Computed values

ordered Ta$_{0.5}$Nb$_{0.5}$ in Cmmm, +2.25% shear, axes [010] and [001] by PBE -> DOS within ~0.2 eV of E$_F$ 1.438 states/eV per atom, average v$_F$ 5.198 10⁵ m/s, energy relative to the unstrained structure 1.517 meV per atom, shearing stress (τ) 1.237 GPa
WZrS$_4$ in P$\bar{6}$m2 by PBEsol (remark: doubtful) -> DOS within ~0.2 eV of E$_F$ 0.177 states/eV per atom
Pt3NiGe2Si2 in Pm, +3% shear strain between [010] and [100] by WC -> DOS within ~0.2 eV of E$_F$ 0.284 states/eV per atom
PtNiGeSi in Pmn2$_1$, +3% [010] uniaxial strain by PBE -> DOS within ~0.2 eV of E$_F$ 0.268 states/eV per atom